Calculated properties

HSE06+D3(BJ) run on ordered Al0.25Ga0.75SnTe (space group #6) finished: ΔE_mix vs. R-3m GaSnTe and R-3m AlSnTe = -1.101 meV atom⁻¹